Computed values

formula & space group & case & theory & average surface formation energy [J m⁻²] & mean tensile surface stress τ (in-plane average) [N/m] \\
\hline
Mg13Ir3 & R-3c & (10-11) surface, ending in 2 Mg over Mg and, on the other side, ending in Mg over Mg2Ir & DFT-r2SCAN & 1.06 & 0.9 \\
(10-11)-oriented Al$_9$Ni$_3$Y surface & R32, #155 & Al-terminated, with Al and Ni beneath and, on the other side, Al-terminated, with Ni beneath & DFT-r2SCAN & 1.72 & 1.9 \\